Simulation summary

| crystal | space group | theory | conduction-band effective mass [m_e] |
|---|---|---|---|
| CaSnAsBr3 | P3m1 | r2SCAN+rVV10 | 0.17 |
| α-MnS | Fm-3m | r2SCAN | 1.53 |
| trigonal LuCuSe2 | P3m1, No. 156 | r2SCAN | 0.71 |
| orthorhombic HgCdAsBr | Pmma, No. 51 | r2SCAN+D4 | 0.19 |